When AlGaSbBi (I212121) is calculated with DFT-LDA, the ΔH_f is -0.05 eV/atom.
We ran N12 on IrCaB (P-6m2) and found that its ΔH_f is -0.39 eV/atom.
We ran HSE06 hybrid DFT on ordered Mg3Ga0.5Al0.5 (P4/mmm) (remark: doubtful: it includes the strain energy of another functional's geometry) and found that its ΔH_f is -0.03 eV/atom.
We ran r2SCAN meta-GGA on InCu4Au (F-43m) and found that its ΔH_f is -0.03 eV/atom.
When In2GaAlP3As (Cm) is calculated with HSE06 hybrid DFT, the ΔH_f is -0.45 eV/atom.
We ran PET-MAD-S 1.6 (machine-learned potential) on Rh3LuB2 (P6/mmm) and found that its ΔH_f is -0.78 eV/atom.
When CSi5 (I-4m2) is calculated with r2SCAN meta-GGA, the ΔH_f is 0.23 eV/atom.
When Cd2PbSeS2 (Cm) is calculated with DFT (PBEsol), the ΔH_f is -0.49 eV/atom.
We ran PET-OMat-S (machine-learned potential) on MoHf2N (Immm) and found that its ΔH_f is -0.67 eV/atom.
When Sn2SrSb2 (R-3m) is calculated with OFR2 (remark: doubtful: it includes the strain energy of another functional's geometry), the ΔH_f is -0.37 eV/atom.
When Be2SnSiP4 (I-4) is calculated with DFT (PBEsol), the ΔH_f is -0.30 eV/atom.
When CoLi2Sr2O2S2 (I4/mmm) is calculated with r2SCAN meta-GGA (remark: doubtful: the cell isn't fully relaxed), the ΔH_f is -1.97 eV/atom.
We ran HSE06 hybrid DFT on RuMoW (P4/nmm) and found that its ΔH_f is 0.08 eV/atom.
We ran rVV10 on ScGaSeTe2 (R-3m) and found that its ΔH_f is -0.74 eV/atom.
When Au4Ti (I4/m) is calculated with HSE06 hybrid DFT, the ΔH_f is -0.27 eV/atom.
When Al2Cu3Ta (P4/mmm) is calculated with DFT (PBEsol), the ΔH_f is -0.16 eV/atom.